Calculations on Mn solute at the fcc Rh Σ7 (321)[-111] STGB (boundary loaded with 1.23 solute atoms per nm²) with RPBE (remark: the same calculation in r2SCAN missed its lab check) yield a most negative segregation energy among the sites, from the most stable site in bulk Rh (negative = attractive) of -0.04 eV.